Compound & Space group & Method & Remark & Result \\
\hline
Nb2PtNi & I4/mmm & DFT (LDA) & - & computed E_gap 0.00 eV \\
Pt5Cu4 & I4/mmm & MACE-MPA-0 (machine-learned potential) & - & C44 82.47 GPa; polycrystalline Poisson's ratio ν (Hill average) 0.357; polycrystalline P-wave velocity 4.138 km s⁻¹; v_t (polycrystal) 1.949 km s⁻¹; θ_D from the mean sound velocity 270.0 K \\
TaZr2TiN4 & Pmm2 & DFT-PBEsol & - & atomic volume 10.8 Å³ per atom \\
MoNi2Si2 & P4/mbm & PET-OMat-S (machine-learned potential) & - & softest optical mode frequency at q = 0 (negative if unstable) 78.67 cm⁻¹ \\
TiTa2SiC4 & P3m1 & PBEsol+DMFT & - & maximum long-time d-shell magnetic moment in the paramagnetic phase 0.043 μB; highest instantaneous on-site magnetic moment of the d electrons 1.460 μB; quasiparticle mass enhancement factor m*/m_b 1.013 \\
Mo4Rh3Pt & Fmm2 & DFT-PBEsol & - & ρ(300 K) 10.8 μΩ-cm \\
MgZnPbSnS4 & P2/m & DFT-HSE06 & - & computed E_gap 0.43 eV \\
Cs2RuBr2Cl4 & I4/mmm & DFT (LDA) & doubtful: it includes the strain energy of another functional's geometry & enthalpy of mixing ΔH_mix from the Fm-3m end members Cs2RuBr6 and Cs2RuCl6 3.781 meV per atom \\